DFT results

| compound | space group | case | functional | remark | result |
|---|---|---|---|---|---|
| amorphous oxide of In and Zn in the atomic ratio 1:3 | - | O atom (bonded to 2 In and 2 Zn at 1.95 to 2.16 Å), pristine, quenched model 4 | r2SCAN with semicore states | such values missed their lab check; a learned potential made the glass | oxygen-17 quadrupolar coupling C_Q 3.13 MHz |
| surface reaction cyclo[CCCH(O)CHCHCH](a) → CCHCHCHCH(C)O(a) on the Ru(10-15) facet | - | - | harmonic transition-state theory on RPBE//rev-vdW-DF2 | - | log10 of the rate constant of the forward reaction in s⁻¹ at 200 °C 6.2; log10 of the rate constant of the forward reaction in s⁻¹ at 300 °C 7.4; log10 of the rate constant of the forward reaction in s⁻¹ at 400 °C 8.3; log10 of the reverse rate coefficient in s⁻¹ at 300 °C 2.7 |
| AlN in the NaCl (B1) structure containing 12.5% boron on the metal sites | - | zero stress, one Al42B6N48 special quasirandom structure (SQS) | PBEsol | the same calculation in r2SCAN+rVV10 missed its lab check | energy relative to the wurtzite-type (B4) structure 332.0 meV per formula unit |
| gas-phase silylation Rh(acac)(cod) + Si2H6 → Rh(SiH3)(cod) + SiH3OC(CH3)(CHC(CH3)(O)) | - | acac: acetylacetonate, cod: 1,5-cyclooctadiene | transition-state theory with Eckart tunneling on PBE0-D3(BJ)//ωB97X-D3(BJ) | not checked against measurements; a far lower saddle may exist | log10(k∞/cm³ molecule⁻¹ s⁻¹) at 100 °C -22.5; log10(k∞/cm³ molecule⁻¹ s⁻¹) at 200 °C -20.7; log10(k∞/cm³ molecule⁻¹ s⁻¹) at 300 °C -19.8; log10(k∞/cm³ molecule⁻¹ s⁻¹) at 400 °C -19.1 |
| iPrOH adsorbed on bare cubic TaN(100), distorted | - | molecular adsorption, coverage 0.65 nm⁻² | r2SCAN+rVV10 | the thin slab distorts; the surface is metastable, as it has a lower form | shortest O-Ta bond length between adsorbate and surface 2.22 Å; largest C-O bond length change upon adsorption 0.029 Å; largest O-H bond length change upon adsorption 0.015 Å; largest Δr(C–C) upon adsorption -0.010 Å |
| surface reaction CH3N(CH2)CH2_ads → CH3N(CH)CH2_ads + H_ads on RhAl(110), Al/Rh termination | - | - | RPBE//rev-vdW-DF2 | - | activation energy (Ea) relative to the adsorbed reactant state 1.01 eV |
| cubic NiBe (nickel beryllide) | Pm-3m | - | r2SCAN | not checked against measurements; the lattice has imaginary phonons at 295 K in one or more functionals | fraction of the total Fermi surface area in closed hole pockets 34 %; closed electron pockets, proportion of FS area 66 % |
| gas-phase dissociative ionization e⁻ + SiF(NHMe) → Si(NHMe) + F⁺ + 2 e⁻ | - | - | ωB97M-V//ωB97X-D3(BJ) | not checked against measurements | thermochemical threshold Eth(0 K) 23.81 eV |
| clean TiN(100) surface | - | reaction [C6H18NSi2]* + MoO2Cl2 → Cl* + [C6H18NSi2]MoO2Cl* at a full inhibitor layer of hexamethyldisilazane (bound by SiMe3(NHSiMe3) → Si2C6H18N* + ½ H2; 1.7 per nm²), surface cell area 1.78 nm² | rev-vdW-DF2//r2SCAN+rVV10 | not checked against measurements; in the adsorbed product the ligand only bridges to the surface; its electronic state is in doubt | final-state energy with products adsorbed, relative to reactants at infinite separation -2.34 eV |
| hexagonal La7Pd3 | P63mc | r2SCAN lattice parameters and atomic positions | PBEsol | - | (ρ₀λ)_a, constant mean free path 38.8 ×10⁻¹⁶ Ω m²; resistivity–mean free path product for transport along c, constant-λ approximation 21.4 ×10⁻¹⁶ Ω m²; ρλ (constant λ, from direction-averaged σ) 30.5 ×10⁻¹⁶ Ω m² |
| iodine transfer from HfNI* to the Hf/N-terminated HfN(100) surface to give HfN* and I* | - | - | optB88-vdW//rev-vdW-DF2 | this method puts whole depositions too far uphill; the program warned about an electronic state | surface reaction energy ΔE, each adsorbate in its own cell 0.30 eV |
| orthorhombic LaNiSn2 | Cmcm | r²SCAN geometry, a < c < b setting | PBEsol | - | G/A (ballistic) across (001) 0.457 ×10¹⁵ S/m²; G/A (ballistic) across (100) 0.433 ×10¹⁵ S/m²; G/A (ballistic) across (010) 0.340 ×10¹⁵ S/m²; G/A (ballistic) across (110) 0.432 ×10¹⁵ S/m²; G/A (ballistic) across (101) 0.439 ×10¹⁵ S/m²; G/A (ballistic) across (011) 0.455 ×10¹⁵ S/m² |
| Ru(EtCp)2 adsorbed on bare bixbyite In2O3(111) | - | molecular adsorption, coverage 0.56 nm⁻² | r2SCAN+rVV10 | - | q_ads (Bader, net) 0.07 e; adsorption-induced vacuum level shift -0.76 eV |
| gaseous In(O2CH) | - | name: (formato)indium | ωB97M-V//ωB97X-D3(BJ) | - | ground-state spin multiplicity (2S + 1) 1 |
| dissociation of adsorbed CH3NCH into CH3NC* and H* on Al-terminated RuAl(100) | - | - | rev-vdW-DF2 | - | C-H bond length in the transition state (breaking bond) 1.89 Å; TS imaginary mode frequency with a frozen slab (absolute value) 548 cm-1; transition-state net Bader charge of the adsorbate -2.35 e; E_ZPE(TS) − E_ZPE(IS) -0.16 eV |
| Fe | Im-3m | in shear on (001) along [100], other stresses relaxed | RPBE | functionals differ widely for this metal | Cauchy shear stress τ under 15.8% shear deformation 12.7 GPa; Cauchy shear stress τ under 16.3% shear deformation 12.7 GPa; Cauchy shear stress τ under 16.6% shear deformation 12.7 GPa; Cauchy shear stress τ under 17.1% shear deformation 12.3 GPa |
| intermediate in the aqueous cleavage of the Si-Br bond of SiH(SiH3)2-Br (a cluster model of silicon after a halogen's etch) by F⁻ | - | 3 further explicit waters, etchant at 1 mol/L, associative path; at this point: adduct | ωB97M-V/SMD//B3LYP-D4 | - | Si-Br Wiberg bond order (bond to the leaving group) 0.22; central Si atomic charge (IAO) 0.63 e; IAO partial charge of the leaving bromine atom -0.71 e; Wiberg bond order of the new Si–F bond 0.49 |
| gas-phase unimolecular decomposition of the ZnH(NiPr2) cation to the ZnH cation and neutral NiPr2 | - | - | ωB97M-V//ωB97X-D3(BJ) | not checked against measurements | dissociation energy (T = 0 K) 3.70 eV |
| gaseous Fe(C2H4)(CO)3⁺ | - | quartet, cation of: tricarbonyl(ethylene)iron | ωB97X-D3(BJ) | a ground state's spin is unsure | lowest Hirshfeld spin population among the carbonyl ligands 0.05; maximum net Hirshfeld spin population (α − β) on one metal-bound CO 0.07 |
| rutile-type TiO2 with 2 substitutional Mg on the Ti sublattice and 2 vacancies on the O sublattice per 8-formula-unit cell | - | most favorable arrangement found, P1 symmetry, no external stress | r2SCAN+rVV10 | not checked against measurements; the rutile cell is probably only metastable | calculated band gap 2.99 eV |
| HfAs2 | Pnma | r2SCAN structure, axes b < a < c | PBEsol + Boltzmann transport with a constant mean free path | not checked against measurements | transverse orbital magnetoresistance Δρ/ρ at Bλ = 100 T nm (averaged over three axes) 3.7 %; transverse orbital magnetoresistance Δρ/ρ at Bλ = 1000 T nm (averaged over three axes) 130 %; longitudinal Lorentz-force magnetoresistance Δρ/ρ0 (three-axis mean, B × mean free path = 100 T nm) 1.4 %; longitudinal Lorentz-force magnetoresistance Δρ/ρ0 (three-axis mean, B × mean free path = 1000 T nm) 22 % |
| bare Cu(111) vs. a-SiO2 (4.1 OH/nm²) | - | initial uptake of bis(cyclopentadienyl)cobalt after the inhibitor aniline (100 Pa; a full layer wherever it stays), precursor gas at 10 Pa | transition-state theory on optB88-vdW//r2SCAN+rVV10 (no better than guessing on published processes) | r2SCAN+rVV10 missed its lab check on sticking probabilities; first steps on ideal surfaces, not a film's selectivity; one patch of a glass that a learned potential made; the slab has a lower form; this approach missed its lab check on selectivity; uptake on Cu(111) is rough | log10 of the ratio of the uptake rate on Cu(111) to that on SiO2 at 150 °C 2.2; log10 of the ratio of the uptake rate on Cu(111) to that on SiO2 at 250 °C 0.6; log10 of the ratio of the uptake rate on Cu(111) to that on SiO2 at 350 °C -0.5 |
| rock-salt MgO with 1 Be for Mg in 16 formula units | - | (001) film clamped to the lattice of TiN, space group Cm, pseudocubic axes a ≤ b, single domain at 0 K and fixed strain | r2SCAN+rVV10 with PBEsol's Born charges and ε∞ | this method missed its lab check; r2SCAN+rVV10 misses the rise in permittivity seen in real (Be,Mg)O films | average static permittivity ⟨εs⟩ 10.2; total (electronic + ionic) out-of-plane dielectric constant 9.00; total (electronic + ionic) dielectric constant along a 10.8; zero-frequency dielectric constant for E ∥ b 10.8; static dielectric constant along c 9.00 |
| the gas-phase dissociation TMDSO → CH3SiHOSiH(CH3)2 + CH3 | - | parent molecule: 1,1,3,3-tetramethyldisiloxane | ωB97M-V//ωB97X-D3(BJ) | not checked against measurements | bond strength (BDE, 0 K) 4.04 eV |
| the gas-phase ion-pair formation e⁻ + GeHF2Cl → GeHF2⁺ + Cl⁻ + e⁻ | - | - | B2GP-PLYP-D3(BJ)//ωB97X-D3(BJ) | not checked against measurements | thermochemical threshold Eth(0 K) 9.53 eV |
| amorphous In-Ga oxide (In:Ga = 1:1) | - | Ga atom (neighbours O at 1.83, 1.85 and 1.89 Å; H at 1.64 Å; nearest metal In at 3.16 Å; 1.64 Å from the defect) at an O vacancy holding two H (charge 0; as two H on metals; the missing O was bonded to 1 In and 2 Ga; nearest metals Ga at 1.9 Å, Ga at 2.0 Å, In at 2.2 Å, In at 3.5 Å and Ga at 3.7 Å) | HSE06 on r2SCAN geometries | such values missed their lab check; a learned potential made the glass | ⁷¹Ga QCC (C_Q) -16.9 MHz; asymmetry parameter η of the electric field gradient tensor 0.23 |
| lone Ge adatom on free-standing phosphorene-like (puckered) monolayer GeSe | - | - | r2SCAN+rVV10 + spin-orbit coupling | the same atoms are lower as another defect; such values missed their lab check | (0/+) charge transition level above the VBM 0.33 eV; (0/+) charge transition level below the CBM 1.24 eV; vacuum-aligned ε(+1/0) -4.64 eV; (−/0) charge transition level above the VBM 1.43 eV; (−/0) charge transition level below the CBM 0.14 eV; vacuum-aligned ε(0/-1) -3.54 eV |
| gaseous InH(iPr) | - | name: hydrido(isopropyl)indium | ωB97M-V//ωB97X-D3(BJ) | not checked against measurements | adiabatic EA 1.33 eV |
| Cu atom dissolved interstitially in amorphous ZnSnO3 | - | q = +1, mean over supercells | DD-PBE0 on r2SCAN geometries | not checked against measurements; a learned potential made the glass | Em (10 Å, from lowest-energy site) 1.52 eV |
| gas-phase reaction HF + cyclo[OSiH2OSiH2OSiH2] → HOSiH2OSiH2OSiH2F | - | second reactant: a molecular model of a siloxane ring of three Si; surface modeled: silica | ωB97M-V//ωB97X-D3(BJ) | - | Eckart κ(T) for the highest transition state at T = 100 °C 1.3; Eckart κ(T) for the highest transition state at T = 200 °C 1.2; Eckart κ(T) for the highest transition state at T = 300 °C 1.1; Eckart κ(T) for the highest transition state at T = 400 °C 1.1 |
| N on O's site in amorphous InGaZnO4 of low density (4.75 g/cm³) | - | charge +1, as N bonded to an O, with O bonded to Ga at 1.87 Å, In at 2.20 Å, and N bonded to Ga at 1.96 Å, Zn at 1.98 Å, In at 2.31 Å | r2SCAN | a learned potential made the glass | O–N bond length 1.506 Å; maximum harmonic wavenumber ν̃_max of the defect atoms, host held fixed 823 cm-1; Bader partial charge on that oxygen -0.93 e; Bader partial charge on that nitrogen -0.87 e |
| CoAl(110), Al/Co-terminated: cyclo[C(CCH)CCHCHCH]* → cyclo[C(CC)CCHCHCH]* + H* | - | - | RPBE//rev-vdW-DF2 | - | activation energy (Ea) relative to the adsorbed reactant state 1.13 eV |